DFT results

According to rev-vdW-DF2//r²SCAN+rVV10, MoCl5 adsorbed on a full inhibitor layer of butylphosphonic acid (bound by BuPO3H2 + OH* → PC4H10O3* + H2O; 1.4 per nm²), less one molecule per cell, on amorphous WO3 surface bearing 4.1 OH groups per square nanometer, a model of the native oxide on W metal (supercell area of 1.46 nm²) (remark: not checked against measurements; one patch of a glass that a learned potential made) has a molecular adsorption energy (negative if bound) of -0.79 eV.

At the ωB97M-V/SMD//B3LYP-D4 level, the H3O⁺-assisted cleavage of the Si-O bond in the HSQ model cluster SiH3-OSiH3 by aqueous HF (3 additional explicit water molecules, 1 M preassociated etchant, associative pathway) (remark: this method missed its lab check; in ωB97M-V/SMD it lies below a neighboring minimum, so is no barrier from that side) shows a ΔG_TS1 vs. isolated reactants (Si–F bond making plus 2 H transfers, T = 25 °C) of 55.0 kJ mol⁻¹ and a G(TS2) − G(separated reactants) for H transfer at 25 °C of 49.2 kJ mol⁻¹.

According to HSE06 hybrid DFT, the vacancy-H pair (V_C–H_i) in 4H-silicon carbide (most favourable atomic arrangement for each defect charge) (remark: not checked against measurements) has a charge-state +3 relaxation volume, Fermi level pinned to the valence band edge of 3.3 Å³, a relaxation volume for q = +3, EF at the CBM of 4.4 Å³, a formation energy shift per percent of tensile biaxial (001) strain, q = +3, at EF = EV of -168 meV/%, a strain derivative of the defect formation energy for uniaxial stress along [100] (tensile strain positive), charge state +3, EF at the VBM, minimum over defect orientations of -78 meV/% and a strain coefficient of the formation energy (tension positive) for uniaxial loading along [100] with free lateral relaxation, most positive over orientations, charge +3, Fermi level at EV of -61 meV/%.

At the binary-encounter-Bethe (BEB) theory on Hartree-Fock orbitals with an ωB97M-V threshold level, gaseous BCl(NEtMe) (name: chloro(ethylmethylamido)boron) (remark: not checked against measurements) shows a Maxwellian electron-impact ionization rate coefficient at Te = 2 eV of 4.6e-16 m³/s, a Maxwellian electron-impact ionization rate coefficient at Te = 3 eV of 3.1e-15 m³/s, a Maxwellian electron-impact ionization rate coefficient at Te = 5 eV of 1.9e-14 m³/s and a Maxwellian electron-impact ionization rate coefficient at Te = 10 eV of 9.9e-14 m³/s.

According to rev-vdW-DF2, the reaction TiCpCl* → Ti(Cp)* + Cl* on Si-terminated TiSi(210) (axes b < c < a) (remark: this method puts whole depositions too far uphill) has a reaction energy E_rxn, non-interacting separate adsorbates of 0.98 eV.

According to a mean-field microkinetic model on optB88-vdW//rev-vdW-DF2 (worse than guessing on published processes), thermal ALD-Ir on Ir(111) (precursor Ir(MeCp)(cod), first reactant O2, second reactant H2) (doses: 10 Pa for 2 s then 100 Pa for 10 s then 100 Pa for 10 s, with 5 s purges, cod: 1,5-cyclooctadiene) (remark: this model missed its lab check; the model has no sink for the precursor's carbon, so any that stays limits growth; etching; that may be false, as this functional puts deposition too far uphill; the outcome rests on a by-product's vapour pressure, which is very unsure; etching may be this functional's error) has a net Ir growth per cycle at 400 °C of -0.67 atoms/nm².

According to LAK on r²SCAN geometries, an O atom (neighbours Ga at 1.89 Å (which has 4 O), In at 2.07 Å (5 O), In at 2.14 Å (4 O); 2.32 Å from the defect) at an O vacancy (charge +1; the missing O was bonded to 3 In and 1 Zn; nearest metals Zn at 1.8 Å, In at 2.0 Å, In at 2.3 Å, In at 2.5 Å and Ga at 3.6 Å) in amorphous InGaZnO4 (remark: not checked against measurements; a learned potential made the glass; this form is never the stable one in HSE06) has an isotropic hyperfine interaction constant of the ¹⁷O nucleus of -70.0 MHz, a principal ¹⁷O HFCC (smallest in magnitude) of -57.0 MHz, an intermediate-magnitude ¹⁷O A-tensor principal component of -57.0 MHz and a ¹⁷O hyperfine principal value (largest in magnitude) of -97.0 MHz.

According to rev-vdW-DF2//r²SCAN+rVV10, Hf(NEtMe)4 adsorbed on bare α-MoO3(010) (coverage 0.77 per nm², intact) (remark: not checked against measurements; the gap nearly closes, so it's sensitive to the cell and method) has a binding energy to the surface (negative if bound) of -1.59 eV.

According to ωB97X-D3(BJ), gaseous RuMe4⁻ (doublet, anion of: tetramethylruthenium) has a center-to-ligand d_min(Ru–C) of 2.011 angstrom, a max. central atom-ligand distance d(Ru-C) of 2.136 angstrom, a smallest C–Ru–C valence angle of 98 deg and a ∠(C–Ru–C)_max of 152 deg.

At the HSE06 at r²SCAN's lattice level, the P-P pair (P_Si–P_Si) in beta-silicon nitride (P6_3/m) (charge 0, Cs symmetry, local vibrational mode: the highest of 4, mainly a stretch of N-P) shows a harmonic frequency of 1273 cm⁻¹.

According to LAK on r²SCAN geometries, an O atom (bonded to 2 In and 2 Zn; 3.63 Å from the defect) at an O vacancy (charge +2; the missing O was bonded to 1 In, 1 Ga and 2 Zn; nearest metals Zn at 2.1 Å, Zn at 2.2 Å, In at 2.4 Å, Ga at 2.5 Å and In at 3.0 Å) in amorphous 2:1:3 indium-gallium-zinc oxide (remark: such values missed their lab check; a learned potential made the glass) has a ¹⁷O quadrupolar coupling constant C_Q of -3.03 MHz.

At the RPBE on rescaled r²SCAN geometries level, a free-standing 0.94 nm thick (10-10) film of ruthenium (P6_3/mmc) (8 atomic layers thick, both Ru surface layers 0.78 Å above the subsurface layer as cut, current in the [1-210] direction at 300 K) (remark: not checked against measurements; functionals differ widely on its moments) shows a Sharvin conductance per width GSh/W at a Fermi-level offset of -0.2 eV of 15.5 G₀/nm, a Sharvin conductance per width GSh/W at a Fermi-level offset of -0.1 eV of 15.4 G₀/nm, a Sharvin conductance per width GSh/W at a Fermi-level offset of +0.1 eV of 18.6 G₀/nm and a Sharvin conductance per width GSh/W at a Fermi-level offset of +0.2 eV of 19.9 G₀/nm.

According to RPA+rSE@PBEsol//r²SCAN+rVV10, EtSH adsorbed on amorphous SiO2 with 4.1 OH per nm² (0.69 intact molecules per nm²) (remark: the same calculation in CCSD(T)-corrected RPA+rSE missed its lab check; one small patch, and a learned potential made the glass; the surface is metastable, as it has a lower form) has a binding energy to the surface (negative if bound) of -0.69 eV.

According to PBEsol on HSE06 geometries, interstitial H (charge +1; 1.6 Å into the amorphous SiO2 from the interface at the Si face (0001) of 4H-SiC; nearest its centre are H at 0.0 Å, C at 1.1 Å and H at 1.8 Å) in a stack of nitrided SiO2 on the (0001) and (000-1) faces of 4H-SiC (remark: atoms' shifts narrowly missed their lab check; one small model of the interface) has an initial-state contribution to the defect-induced Si 2p binding-energy shift of an atom 3.8 Å from the defect's center of 0.28 eV.

According to LAK on r²SCAN geometries, ZnO:F (P63mc, [F] = 1.2×10²¹ cm⁻³, 2.78% of O sites) (neutral dopants in a periodic supercell, undoped r2SCAN lattice parameters, without SOC) (remark: not checked against measurements) has an EF − EC (undoped host with the same number of electrons in jellium) of 1.185 eV.

At the HISS level, oxygen interstitial defect in amorphous In-Ga-Zn oxide of metal composition In:Ga:Zn = 3:2:1 (site relaxing to a peroxide at q = 0, d(O–In) = 2.13, 2.27 Å on the first O and 2.23, 2.25, 2.34 Å on the second) (remark: a learned potential made the glass; not checked against measurements, and a related check on crystals missed; a single hole may be bound too weakly; one site in one model) shows an effective U of the defect of -0.93 eV.

At the PBEsol ΔSCF on r²SCAN+rVV10 geometries level, an F atom (in C4F6; bonded to C; F-C 1.35 Å; one of 2 alike) of reacted octafluorocyclobutane (split into C4F6 (on Ti) and 2 × F (on Ti)) on clean (100) surface of TiN (adsorbate coverage of 0.86 per nm²) (remark: its lab check passed, but had no case like this; other products may be lower; a charge-transfer final state, so the main line may lie higher) shows a F 1s core-level binding energy (CLBE, Fermi-level reference, aligned to one measured peak) of 688.61 eV.

At the HSE06 + one-dimensional multiphonon theory level, a Se atom occupying an O lattice site (Se_O) in monoclinic hafnia (O site, CN = 3 (Hf), d_avg = 2.08 Å, M = 0 μB (q = +2), 1 μB (q = +1)) (remark: it has rearranged away from the named sites; one charge is never the lowest (negative U); the host also self-traps holes; depends on where the coupling is taken; such values missed their lab check badly, and real capture can be far faster) shows a direct multiphonon hole capture cross-section at 300 K, charge state +1 of 2e-18 cm², a direct multiphonon hole capture cross-section at 150 K, charge state +1 of 1.3e-19 cm², a direct multiphonon hole capture cross-section at 450 K, charge state +1 of 8e-18 cm², a Cp (300 K, direct multiphonon capture, defect charge q = +1 before capture) of 1.3e-11 cm³/s and a local Arrhenius activation energy of the cross-section for capturing a hole at charge +1, near 300 K of 0.10 eV.

At the r²SCAN-D4//ωB97X-D3(BJ) level, the reactant complex of the gas-phase protolysis Ir(C2H4)2Cp + HI → Ir(C2H4)2I + CpH (spin-zero state) (remark: not checked against measurements) shows a H(298 K) − ΣH(free reactants, 298 K) of -31.1 kJ mol⁻¹.

According to scalar-relativistic r²SCAN, the Sc + Se system (two neutral atoms in free space) (head-on impact, CM-frame energies, lowest electronic state obtained) (remark: not checked against measurements) has a closest-approach distance at 1 eV of 1.727 angstrom, a closest-approach distance at 3 eV of 1.668 angstrom, a closest-approach distance at 10 eV of 1.528 angstrom, a closest-approach distance at 30 eV of 1.312 angstrom, a closest-approach distance at 100 eV of 1.032 angstrom and a closest-approach distance at 300 eV of 0.781 angstrom.

At the ωB97M-V//PBE0-D3(BJ) level, the gas-phase reaction TiCl4 + H2S → TiCl3(SH) + HCl (remark: not checked against measurements) shows a 298 K reaction enthalpy of 54.3 kJ mol⁻¹, a Gibbs free energy of reaction at 298 K and 1 bar of 49 kJ mol⁻¹, a Gibbs free energy of reaction at 500 K and 1 bar of 46 kJ mol⁻¹ and a Gibbs free energy of reaction at 700 K and 1 bar of 42 kJ mol⁻¹.

At the a mean-field microkinetic model on RPBE//rev-vdW-DF2 (worse than guessing on published processes) level, TiSi2 deposition by thermal ALD on (111)-oriented, silicon-terminated C54 TiSi2 exposed to TiCl4 and then SiH3N(CH3)2 in each cycle (doses: 10 Pa for 2 s then 100 Pa for 10 s, with 5 s purges) (remark: this model missed its lab check; some by-products' volatility is assumed; saturation is unsure, as dense layers rebuild the surface; no growth of TiSi2, with solid SiC favoured; that may be false, as this functional puts deposition too far uphill) shows a net Si growth per cycle at 100 °C of 0.00 atoms/nm² and a net Ti growth per cycle at 100 °C of 0.00 atoms/nm².

According to RPBE//rev-vdW-DF2, the reaction MoH2Cp2* → MoHCp2* + H* on Mo(110) precovered with 11.4 O per nm² (1.75 nm² cell) (remark: the layer has a lower arrangement that the search missed; the barrier may be far too high, as the path may not begin at the reactant's lowest pose; the layer rearranges into a higher form than its reference, and a lower one may exist; a lower path, on which other bonds change too, may exist) has a transition-state energy relative to the gas-phase reactant of 2.82 eV.

At the r2SCAN meta-GGA level, polar orthorhombic (Pca21) ZrO2 with Ti on 6.25% of the cation sites ((001) film at +2% biaxial strain, one quasi-random Zr30Ti2O64 cell, single domain, axis 1 the long one and 3 along the polarization as counted from fluorite) (remark: not checked against measurements) shows a stiffness coefficient C44 of 76 GPa, a stiffness coefficient C55 of 36 GPa and a stiffness coefficient C66 of 80 GPa.

At the DFT (PBEsol) level, Y-substituted rutile TiO2 (8-f.u. supercell, 2 Y_Ti, 1 oxygen vacancy) (most stable configuration found, (101)-oriented film coherently strained on IrO2, P1 symmetry, axes of the ideal rutile cell, monodomain, 0 K, fixed strain) (remark: the same calculation in r2SCAN+rVV10 missed its lab check; the rutile cell is partly reconstructed; the cell is polar, so this may be a frozen ferroelectric's response; r2SCAN+rVV10 missed a lab check of how strain shifts anatase's soft mode; undoped rutile TiO2 comes out much too soft) shows an out-of-plane induced polarization at 1 MV/cm (softer sense) of 4.45 μC/cm² and a stored energy density at an out-of-plane field of 1 MV/cm in the softer direction of 2.23 J/cm³.

According to B2GP-PLYP-D3(BJ)//ωB97X-D3(BJ), the gas-phase ion-pair formation e⁻ + Rh(C5Me5)(CO) → Rh(C5Me5)⁻ + CO⁺ + e⁻ (remark: not checked against measurements; a ground state's spin is unsure) has a thermochemical threshold at 0 K of 15.98 eV.

At the r²SCAN+rVV10 level, the reaction [C5H7O2]* + Mo(PhEt)2 → [C5H7O2]Mo(PhEt)* + PhEt (Mo(PhEt)2 = bis(ethylbenzene)molybdenum) at a full inhibitor layer of acetylacetone (enol) (bound by Hacac + OH* → C5H7O2* + H2O; 3.6 per nm²) on amorphous Al2O3 with 7.2 OH/nm² (supercell area of 1.11 nm²) (remark: not checked against measurements; one patch of a glass that a learned potential made; the slab has a lower form) shows a ΔE_rxn (separated reactants → separated products) of 1.40 eV.

According to r²SCAN+rVV10//rev-vdW-DF2, the reaction Al(CH3)Cl2* → AlCl2* + CH3* on Al/Rh-terminated RhAl(110) (remark: this method puts whole depositions too far uphill) has a reaction energy E_rxn, non-interacting separate adsorbates of 0.04 eV.

According to r²SCAN+rVV10//rev-vdW-DF2, W(C2H5)F3* dissociation to W(C2H5)F2* + F* at the (110) surface of tungsten (remark: the same calculation in rev-vdW-DF2 missed its lab check) has an Ea from the adsorbed reactant of 0.80 eV.

At the PBE0-D3(BJ) level, the gas-phase reaction FeCp(SiH3)(CO)2 → FeCp(CO)2 + SiH3 shows a length of the Fe-Si bond to the dissociating ligand before dissociation of 2.282 angstrom, a total WMBO to the leaving ligand of 0.63, a relaxed force constant of the dissociating bond of 158 N/m, a q_Bader(LG), reactant (LG = leaving group) of 0.16 e and an electronic dissociation energy with fragments kept at their geometries in the reactant of 257 kJ mol⁻¹.

At the DFT (PBEsol) level, wurtzite-type Al0.75Sc0.25N with lanthanum substituted on 2.08% of the cation sites (0 GPa, one Al35Sc12LaN48 quasirandom supercell, spatially uniform +P to −P switching through P6_3/mmc) (remark: not checked against measurements) shows a barrier height for polarization switching of 106.2 meV per formula unit, an end-point energy difference of the switching path (final minus initial) at fixed dopant arrangement of 11.0 meV per formula unit and a ½ΔP on switching, c-axis component of 115.3 μC/cm².

According to CCSD(T)//ωB97X-D3(BJ), ion-pair production in the gas phase (e + Ge(SiH3)2 → Ge(SiH3)⁺ + SiH3⁻ + e) (remark: not checked against measurements) has a thermochemical threshold at 0 K of 8.63 eV.